First-principles data

Calculations on a neutral interstitial Cu atom in cubic Ba$_2$ZrGeO$_6$ [No. 225] (40-atom cell) with HSE06 yield a calculated widest gap near the Fermi level of 4.073 eV and a calculated gap between filled and empty levels of 0.000 eV.
Calculations on the (100) face of tetragonal Ir$_2$CuO$_6$ [No. 136] (8.9 Å film) with GGA-PBEsol yield a work function of 6.56 eV.
With GGA-PBEsol, we obtain for trigonal La$_3$Bi$_2$Te [No. 164] a density of states within about 0.2 eV of the Fermi level of 0.408 states/eV per atom, a shear modulus (Hill average) of 29.14 GPa, a Young's modulus (Hill average) of 74.41 GPa, an elastic constant C11 of 93.95 GPa, an elastic constant C12 of 28.75 GPa and an elastic constant C13 of 44.88 GPa.
With HISS, we obtain for the (010) face of monoclinic AlBN$_2$ [No. 7] (16.9 Å film) a calculated band gap of 4.69 eV.
With GGA-PBEsol, we obtain for a (100) film of Sc2Al3Ge2 (about 10 Å thick (on the ordered crystal's own axes)) a work function of 4.01 eV.
Calculations on Se replacing Te in rhombohedral Na$_2$SiTeO$_6$ [No. 146] (1 in 4) with GGA-PBEsol (remark: doubtful: two programs disagree under PBEsol) yield a substitution energy of 1.77 eV.
Calculations on the (010) face of orthorhombic Hf$_3$Ti$_2$C$_2$N$_3$ [No. 44] (6.7 Å film) with r2SCAN+SOC yield a work function of 2.77 eV.
With r²SCAN, we obtain for Bi replacing Pd in B2 PdIn (1 in 16) a lattice constant a of 3.310 Å, a mean distance from the doped site to its 8 nearest neighbours of 3.044 Å and a change in volume per atom of 3.927 %.